Crystal & Space group & System & Theory & Remark & Highest stable charge q [e] & Minimum stable charge state [e] \\
\hline
cubic SrTiO3 & No. 221 & Re_Sr & r²SCAN with HSE06 band edges & a further charge may be stable & 5 & 0.00 \\